crystal	symmetry	case	theory	remark	γ_surf [J/m^2]
(100)-oriented tetragonal zircon BiVO4 surface	I4_1/amd, no. 141	d_slab = 7.3 Å	rev-vdW-DF2	doubtful: it includes the strain energy of another functional's geometry	0.47
(100)-oriented TiMo2Ga2 surface	P4/mbm, no. 127	d_slab = 6.7 Å	r2SCAN meta-GGA	-	2.74
(110)-oriented beta′-TiNi2Al surface	-	d_slab = 8.2 Å	DFT-LDA	doubtful: it includes the strain energy of another functional's geometry	2.17
(010)-oriented Y6GeTe3Se2 surface	C2/m, no. 12	d_slab = 12.4 Å	r²SCAN+SOC	doubtful: it includes the strain energy of another functional's geometry	0.82